Computed values

An In atom (bonded to 5 O; to 6 O without the defect; 2.46 Å from the defect) at an O vacancy (charge +2; the missing O was bonded to 2 In and 1 Ga; nearest metals Ga at 2.4 Å, In at 2.5 Å, In at 2.5 Å, Ga at 3.0 Å and Zn at 3.1 Å) in InGaZnO₄ with an amorphous structure was studied in HSE06 on r²SCAN geometries (remark: such values missed their lab check, which had only other elements; a learned potential made the glass), where its ¹¹⁵In quadrupole coupling C_Q (eQV_zz/h) equals 353 MHz.